Within TM, S2 Se4 Ta1 W2 in P3m1, trigonal (at 2 GPa) is found to have a calculated energy gap of 0.00 eV.